Computed values

We ran MVS on the point defect Ag_Mg (site 2 of 6) in rhombohedral ordered Mg0.75Zn0.25O (space group No. 160) (doped with 16.7% silver) and found that its total spin moment per cell is 1.001 μB and its maximum atom-resolved spin moment is 0.390 μB.
We ran MACE-MPA-0 (machine-learned potential) on Ca2NbN3 (space group Cmc21) and found that its heat of formation is -1.24 eV/atom.
We ran MACE-MPA-0 (machine-learned potential) on the (100) surface of Ca2Pd2Bi (space group C2/c) (19.4 Å film) and found that its surface energy is 0.69 J m⁻².
When the point defect Y_Eu in cubic EuInPt4 (space group No. 216) (site fraction 1/4) is calculated with GGA-PBEsol, the a-axis lattice constant is 7.570 Å, the mean distance between the dopant and its 16 nearest neighbours is 3.161 Å and the volume change per atom is -0.356 %.
When the point defect Mo_Ta (site 1 of 2) in 6R-tantalum disulphide (space group No. 160) (site fraction 1/8) is calculated with BEEF-vdW (remark: doubtful: the cells may differ in a second way, such as a distortion that only some of them made, so their differences needn't come from the stated change), the average DOS within approximately ±0.4 eV of the Fermi level is 0.560 states/eV per atom.
When monoclinic BrCl4InK4 (space group No. 8) is calculated with r²SCAN, the directional harmonic mean hole mass ⟨1/m_h*⟩⁻¹ is 0.958 m_0 and the mixing enthalpy with respect to I4/m K4InBr5 and I4/m K4InCl5 is 3.788 meV atom⁻¹.
When Nb4RhPt3 (space group P4/mmm) is calculated with SOGGA (remark: doubtful: it includes the strain energy of another functional's geometry), the heat of formation is -0.60 eV/atom.
We ran SevenNet-0 (machine-learned potential) on the neutral point defect K_i in trigonal Cl6IrKNi (space group No. 149) (supercell size: 27 atoms, reference: pure elements) and found that its E_form is -2.30 eV.
When tetragonal Fe4Pd5 (space group No. 139) is calculated with HSE (remark: doubtful: it includes the strain energy of another functional's geometry), the heat of formation is -0.24 eV/atom.
When a (10-10) slab of hexagonal La2Rh3Zn (space group No. 194) (film 9.6 angstroms in thickness) is calculated with GGA-PBEsol, the average DOS within approximately ±0.2 eV of the Fermi level is 0.688 states/eV per atom.
When the (101) surface of PtAl4Ge (space group P4/mmm) (6.9 Å film) is calculated with PET-MAD-S 1.6 (machine-learned potential), the surface energy is 1.04 J m⁻².
We ran r²SCAN on monoclinic AgAl (space group No. 11) and found that its a-axis lattice constant is 6.662 Å, its b is 3.011 Å, its c-axis length is 6.738 Å, its ρ is 6.652 g/cc, its average nearest-neighbour interatomic distance is 2.683 Å and its lattice angle β of the conventional cell is 95.08 deg.
We ran HSE on V substituting for Cr (site 2 of 2) in LaCr4Se8 (space group R-3m) (1 in 8) and found that its total spin moment per cell is 21.25 μB and its maximum atom-resolved spin moment is 3.099 μB.
When monoclinic BiMoTi4 (space group No. 12) is calculated with GGA-PBEsol, the heat of formation is -0.14 eV/atom.
When orthorhombic Ag7Ni (space group No. 69) is calculated with PET-OMat-S (machine-learned potential), the average volume per atom is 16.9 Å³/atom.
When hexagonal chromium(III) phosphide (space group No. 187) is calculated with LDA, the average DOS within approximately ±0.4 eV of the Fermi level is 0.552 states/eV per atom.
We ran r2SCANh on V substituting for Cr (6-fold site) in Cr3AgO8 (space group P-1) (1 in 9) and found that its theoretical widest DOS gap near the Fermi level E_F is 1.522 eV, its theoretical occupied-unoccupied gap is 1.522 eV, its total spin moment per cell is 8 μB and its maximum atom-resolved spin moment is 2.501 μB.
When a (110) slab of triclinic RbSb2Se4 (space group No. 2) (film 10.6 angstroms in thickness) is calculated with r²SCAN, the surface energy is 0.19 J m⁻².
We ran r²SCAN on a (10-10) slab of hexagonal Al3CuTi2 (space group No. 194) (film 8.9 angstroms in thickness) and found that its surface energy is 1.83 J m⁻².
When cubic InPdRhY (space group No. 216) is calculated with GGA-PBEsol, the average volume per atom is 18.2 Å³/atom.
When cubic B2Cu5Pd5 (space group No. 216) is calculated with rMS-RPBEl (remark: doubtful: it includes the strain energy of another functional's geometry), the heat of formation is -0.19 eV/atom.
We ran r²SCAN on Bi substituting for Pb (site 3 of 4) in Pb4SnSe2Te3 (space group Fmm2) (1 in 12) (remark: doubtful) and found that its energy of substitution is 1.33 eV.
We ran GAM on a (010) slab of monoclinic Cl2FRb (space group No. 8) (film 11.5 angstroms in thickness) and found that its E_vac − E_CBM is 3.26 eV.
We ran vdW-DF2 on a (11-20) slab of hexagonal C2InSiTi4 (space group No. 187) (film 7.7 angstroms in thickness) and found that its average DOS within approximately ±0.2 eV of the Fermi level is 0.658 states/eV per atom.